HgCdSr4As4 (No. 8) was studied in LDA, where its mean atomic volume equals 27.1 Å^3/atom. Within r2SCAN+D3(BJ), GaAsS3Se (No. 1) is found to have an average ε∞ of 5.762 and a static refractive index n(0) averaged over directions of 2.400. CdPdAu6 (I4/mmm) was studied in HSE06 (remark: doubtful), where its N(E) within ~0.2 eV of EF equals 0.279 states/eV per atom. Within PBEsol, CdBi2HfO6 (R3) is found to have an incompressibility of 99 GPa. Within r2SCAN, Cd5S3Se2 (No. 119) (+2% uniaxial strain along [001], other dimensions held) (remark: without LO-TO splitting) is found to have a top zone-centre optical mode of 277 1/cm. InCu2Ta (No. 225) (on the lattice of TaOs2In) was studied in MACE-MPA-0 (machine-learned potential), where its lowest ω_opt(Γ) (< 0 if imaginary) equals 87.34 1/cm. Within MS-PBEl, SnTlYI6 (No. 149) (on the lattice of YTlGeI6) is found to have a calculated electronic band gap of 2.75 eV. Mo3Zn (Pm-3n) was studied in r2SCAN+rVV10, where its formation energy equals 0.03 eV per atom.